trigonal Al6 As1 P2 Sb3 in P3m1, trigonal by SevenNet-l3i5 (machine-learned potential) -> energy of formation -0.32 eV per atom
cubic Au7 Zr1 in Fm-3m, cubic by HSE06 -> energy of formation -0.06 eV per atom
In4NAsP2 in P3m1 by r2SCAN -> energy of formation -0.16 eV per atom
trigonal Cs2 La2 S1 Se3 in P3m1, trigonal by HSE06 -> energy of formation -2.03 eV per atom
monoclinic Cu1 Ni2 Se6 in C2/m, monoclinic by r2SCAN (remark: doubtful: it relaxed to a cell whose proportions differ from the given one's by over 8%) -> energy of formation -0.21 eV per atom
orthorhombic Al5 Pt3 Ti1 in Imm2, orthorhombic by SevenNet-l3i5 (machine-learned potential) -> energy of formation -0.89 eV per atom
orthorhombic Sb2Se3 in Pnma by r2SCAN+rVV10 -> energy of formation -0.29 eV per atom [measured: formation enthalpy -127 kJ/mol (orthorhombic)]
orthorhombic Au5 Ca1 Si2 in Immm, orthorhombic by r2SCAN -> energy of formation -0.33 eV per atom
tetragonal Mg2 Sn1 Te4 in I-42m, tetragonal by WC -> energy of formation -0.46 eV per atom
tetragonal Tl2 Zr1 in I41/amd, tetragonal by r2SCAN -> energy of formation -0.05 eV per atom
triclinic C16H4F6P2O2 in P-1, triclinic by rVV10 -> energy of formation -0.44 eV per atom
tetragonal Al4 Pt1 Sn1 in P4/mmm, tetragonal by r2SCAN+SOC -> energy of formation -0.42 eV per atom
tetragonal La1 O1 Sc1 Te2 in P4/nmm, tetragonal by WC (remark: doubtful: it includes the strain energy of another functional's geometry) -> energy of formation -2.07 eV per atom
monoclinic Mg1 Mo1 O6 Pb2 in C2/m, monoclinic by PBEsol -> energy of formation -1.85 eV per atom
triclinic Al1 Ga1 K2 Se4 in P1, triclinic by r2SCAN-L (remark: doubtful: it includes the strain energy of another functional's geometry) -> energy of formation -1.15 eV per atom
trigonal Fe1 Mg1 Se1 in P-3m1, trigonal by r2SCAN+D3(BJ) -> energy of formation -0.34 eV per atom
orthorhombic Fe5 Pb1 in Cmmm, orthorhombic by PBEsol -> energy of formation 0.32 eV per atom
triclinic C6H12CuN2O8 in P-1, triclinic by LDA (remark: doubtful: it includes the strain energy of another functional's geometry) -> energy of formation -0.76 eV per atom
tetragonal Mg4 S2 Se1 Te1 in I-42m, tetragonal by PET-MAD-S 1.6 (machine-learned potential) -> energy of formation -1.44 eV per atom
monoclinic C2 Cr3 N2 Ti1 in C2/m, monoclinic by r2SCAN+rVV10 (remark: doubtful: it includes the strain energy of another functional's geometry) -> energy of formation -0.50 eV per atom
K2SnI6 in P4/mnc by LDA (remark: doubtful: it includes the strain energy of another functional's geometry) -> energy of formation -1.17 eV per atom
OsInO4 in P21/c by vdW-DF-cx (remark: doubtful: it includes the strain energy of another functional's geometry) -> energy of formation -1.42 eV per atom
monoclinic Cu1 Ni1 Rh6 in C2/m, monoclinic by HSE06 -> energy of formation -0.03 eV per atom
CsRb2PO4 in I-42m by MACE-MPA-0 (machine-learned potential) -> energy of formation -2.24 eV per atom